Crystal & Case & Theory & Remark & min. O-O bond distance [Å] & Length of the longest oxygen–oxygen bond [Å] & Height h above the top non-H atom of the adsorbate-free slab [Å] \\
\hline
α-cristobalite SiO$_2$(101) with 4.9 Q³ silanols/nm² & O atom (in C3H9O3Si; bonded to 2 O) of the adsorbed product of the step O-SiMe3* + O3 → O-SiMe2(OOOMe)* (earlier: SiMe3(NMe2) binds at O-H and loses NMe2 as HNMe2), coverage 0.61 per nm² & r2SCAN+rVV10 & the product may have lower forms & 1.43 & 1.46 & 2.3 \\